DFT results

Formula  Symmetry  Case  Functional  Density of states within about 0.4 eV of the Fermi level [states/eV per atom]
SnPt11Al4  Pm, no. 6  close dopant pair  PBEsol  0.254
Mg2Ni3B  R-3m  neutral Ni vacancy, 24-atom cell  HSE06  0.348